First-principles data

Calculations on ordered SnPbS0.5Se1.5 (R3m) with TASK yield a harmonic mean of the directional hole effective masses of 0.135 m0. Calculations on BaSnWO6 (P312) with HSE06 yield a lowest Γ-point phonon frequency excluding acoustic modes (imaginary reported as negative) of 82.73 1/cm. With HSEsol, we obtain for CaYCuAl (F-43m) (lattice fixed to that of CaYCuGa) (remark: without LO-TO splitting) a top zone-centre optical mode of 263 1/cm. With PBEsol+DMFT, we obtain for CoZrF6 (R-3) (at 3 GPa) a largest lasting magnetic moment of any d shell in the paramagnetic regime of 2.919 Bohr magnetons and a largest equal-time local magnetic moment of any d shell of 2.933 Bohr magnetons.